Computed values

orthorhombic Li3Sr2NbN4 in Pnnm / r2SCAN / electron density of states mass 1.4 m_e / effective density of conduction states at 300 K 4e+19 per cm³ / distance to the next conduction band 0.00 eV / hole mass 2.0 m_e / hole density of states mass 3.8 m_e / effective density of valence states at 300 K 1.9e+20 per cm³
BaBeO2 in P3121 / r2SCAN / electron density of states mass 3.5 m_e / effective density of conduction states at 300 K 1.7e+20 per cm³ / distance to the next conduction band 0.27 eV / hole mass 4.3 m_e / hole density of states mass 12 m_e / effective density of valence states at 300 K 1.1e+21 per cm³
Cs2PoBr2Cl4 in I4/mmm / r2SCAN+rVV10 / electron density of states mass 1.5 m_e / effective density of conduction states at 300 K 4.6e+19 per cm³ / distance to the next conduction band 0.81 eV / hole mass 1.6 m_e / hole density of states mass 1.9 m_e / effective density of valence states at 300 K 6.7e+19 per cm³
triclinic C13H13BrCuN2O2 in P-1 / r2SCAN+rVV10 / electron density of states mass 15 m_e / effective density of conduction states at 300 K 1.4e+21 per cm³ / distance to the next conduction band of its spin 0.25 eV / hole mass 45 m_e / hole density of states mass 14 m_e / effective density of valence states at 300 K 1.4e+21 per cm³
monoclinic Na2HPO4 in P21/c / r2SCAN / electron density of states mass 0.51 m_e / effective density of conduction states at 300 K 9e+18 per cm³ / distance to the next conduction band 1.32 eV / hole mass 16 m_e / hole density of states mass 13 m_e / effective density of valence states at 300 K 1.2e+21 per cm³
monoclinic FePTe in P21/c / r2SCAN / electron density of states mass 4.3 m_e / effective density of conduction states at 300 K 2.2e+20 per cm³ / distance to the next conduction band 0.00 eV / hole mass 2.0 m_e / hole density of states mass 2.7 m_e / effective density of valence states at 300 K 1.1e+20 per cm³
triclinic C20H44N4NiO4P2S4 in P-1 / r2SCAN+rVV10 / electron density of states mass 16 m_e / effective density of conduction states at 300 K 1.5e+21 per cm³ / distance to the next conduction band 1.16 eV / hole density of states mass 18 m_e / effective density of valence states at 300 K 1.9e+21 per cm³ / distance to the next valence band 0.13 eV
Cs2MoSe4 in Pnma / r2SCAN+rVV10 / electron density of states mass 1.2 m_e / effective density of conduction states at 300 K 3.3e+19 per cm³ / distance to the next conduction band 0.06 eV / hole mass 1.6 m_e / hole density of states mass 2.4 m_e / effective density of valence states at 300 K 9.5e+19 per cm³
trigonal Tl2Pt3SnS6 in P-3m1 / r2SCAN / electron density of states mass 0.66 m_e / effective density of conduction states at 300 K 1.3e+19 per cm³ / distance to the next conduction band 0.98 eV / hole mass 1.7 m_e / hole density of states mass 9.2 m_e / effective density of valence states at 300 K 7e+20 per cm³
monoclinic Zn2GeSiN4 in P21 / r2SCAN / electron density of states mass 0.27 m_e / effective density of conduction states at 300 K 3.6e+18 per cm³ / distance to the next conduction band 2.31 eV / hole mass 1.8 m_e / hole density of states mass 3.4 m_e / effective density of valence states at 300 K 1.6e+20 per cm³
triclinic C28H24Cd2N6O12 in P-1 / r2SCAN+rVV10 / electron density of states mass 11 m_e / effective density of conduction states at 300 K 9e+20 per cm³ / distance to the next conduction band 0.00 eV / hole mass 5.7 m_e / hole density of states mass 5.6 m_e / effective density of valence states at 300 K 3.3e+20 per cm³
trigonal CsNi2Se3 in P-3m1 / r2SCAN+rVV10 / electron density of states mass 3.3 m_e / effective density of conduction states at 300 K 1.5e+20 per cm³ / distance to the next conduction band 0.46 eV / hole mass 2.9 m_e / hole density of states mass 6.6 m_e / effective density of valence states at 300 K 4.2e+20 per cm³
orthorhombic Cs2LiAlSb2 in Ibam / r2SCAN+rVV10 / electron density of states mass 0.65 m_e / effective density of conduction states at 300 K 1.3e+19 per cm³ / distance to the next conduction band 0.55 eV / hole mass 1.3 m_e / hole density of states mass 2.5 m_e / effective density of valence states at 300 K 1e+20 per cm³
monoclinic K3Gd3P4S16 in C2/c / r2SCAN+rVV10 / electron density of states mass 7.6 m_e / effective density of conduction states at 300 K 5.3e+20 per cm³ / distance to the next conduction band of its spin 0.00 eV / distance to the conduction bottom of the other spin 0.07 eV / hole mass 5.9 m_e / hole density of states mass 5.0 m_e
two-layer pseudowollastonite (CaSiO3) in C2/c / r2SCAN / electron density of states mass 0.48 m_e / effective density of conduction states at 300 K 8.5e+18 per cm³ / distance to the next conduction band 1.36 eV / hole mass 4.4 m_e / hole density of states mass 6.4 m_e / effective density of valence states at 300 K 4.1e+20 per cm³
trigonal RbNaPbF6 in P312 / r2SCAN / electron density of states mass 1.3 m_e / effective density of conduction states at 300 K 3.6e+19 per cm³ / distance to the next conduction band 4.70 eV / hole mass 25 m_e / hole density of states mass 33 m_e / effective density of valence states at 300 K 4.7e+21 per cm³